Computed values

MgZn7Se8 (F-43m), Ta_{Zn}, chemically ordered alloy, 4b site, 4 Se neighbors, mean bond length 2.47 Å by r²SCAN => r_min(Ta–Se), charge state q = +3 2.41 Å, off-center distance of the Ta dopant, charge state +3 0.04 Å, r_min(Ta–Se), charge state q = +2 2.48 Å, off-center distance of the Ta dopant, charge state +2 0.04 Å, r_min(Ta–Se), charge state q = +1 2.55 Å, off-center distance of the Ta dopant, charge state +1 0.01 Å